Calculated properties

According to rMS-RPBEl, the point defect Mo_W (q = 0) in a sheet of MoWSeTe3 (supercell size: 36 atoms, reference: pure elements) (remark: doubtful: it includes the strain energy of another functional's geometry) has an E_form of -0.57 eV.
At the HSE06 level, C substituting for B (3-fold site) in UFe2B6 in Immm (1 in 18) (remark: doubtful: it includes the strain energy of another functional's geometry) shows a substitutional energy of 0.96 eV.
At the SevenNet-0 (machine-learned potential) level, Au7PtTi in Imm2, orthorhombic (remark: doubtful: it relaxed to a cell whose proportions differ from the given one's by over 8%) shows a transverse wave speed cT in a polycrystalline solid of 0.962 km/s and a Debye temperature from elastic constants of 125.7 K.
At the HSE06 level, NiRhMg2Sb2(010) surface in Ibam, orthorhombic (12.4 Å thin film) (remark: doubtful: it includes the strain energy of another functional's geometry) shows a surface energy per unit area of 0.66 J/m^2.
At the HSE06 level, the point defect Va_Sr (q = 0) (site 1 of 2) in V2HfSr3O9 in P-3m1, trigonal (30 atoms/cell) shows a N(E) within ~0.4 eV of EF of 0.091 states/eV per atom, a spin polarization near the Fermi level of 99.76 %, a total spin moment ms of the cell of 2 μ_B and a largest on-site spin moment of 0.552 μ_B.
According to r2SCAN, ZnAuSrSi2(100) surface in I-4m2, tetragonal (8.5 Å thin film) has a calculated energy gap of 0.00 eV.
According to LDA, the point defect F_O (site 3 of 6) in V3BaO8 in P2_1/m, monoclinic (1 out of 32) (remark: doubtful: it includes the strain energy of another functional's geometry) has a substitutional energy of 0.82 eV.
According to HISS, the point defect Si_Ir (q = 0) in NiIrGe2Si2 in R-3m, rhombohedral (24 atoms/cell) has a N(E) within ~0.4 eV of EF of 0.245 states/eV per atom.
At the HSE06 level, Ag5Pd6Mg(010) surface in Cmmm, orthorhombic (6.0 Å thin film) (remark: doubtful: it includes the strain energy of another functional's geometry) shows a surface energy per unit area of 1.09 J/m^2.
At the PBEsol level, ScGdSi(100) surface in I4/mmm, tetragonal (4.2 Å thin film) shows a surface energy per unit area of 1.26 J/m^2.
According to HSE06, CsRbIn2O2 in P1 has a cell length a of 14.14 Å, a unit-cell parameter b of 3.603 Å, a unit cell dimension c of 6.625 Å, a mass density of 4.903 g cm⁻³, an average nearest-neighbor distance of 2.464 Å and a mean Rb–neighbor distance (3 nearest neighbors) of 3.045 Å.
According to LDA, Al3Y2Si2(001) surface in C2/m, monoclinic (19.3 Å thin film) has a calculated energy gap of 0.00 eV.
At the PBEsol+DMFT level, GaIrV(10-10) surface in P-62m, hexagonal (6.2 Å thin film) (remark: doubtful: the result may owe much to the strain of another method's geometry) shows a maximum dynamically screened moment of a d shell in the paramagnetic state of 1.698 μ_B, a largest instantaneous d-electron local moment of 2.478 μ_B and a quasiparticle mass enhancement of 2.382.
According to r2SCAN, the point defect Ga_Zn in ZnPtSr in P6_3/mmc, hexagonal (1 out of 8) (remark: doubtful) has a substitutional energy of -0.41 eV.
According to PBEsol, the point defect Va_Tl (q = 0) (site 2 of 2) in Tl2RbCsI4 in P2/m, monoclinic (32 atoms/cell) has a total spin moment ms of the cell of 0.999 μ_B and a largest on-site spin moment of 0.098 μ_B.
According to HISS, alpha-ThCl4(100) surface (12.9 Å thin film) has a valence band maximum below the vacuum level of 9.78 eV.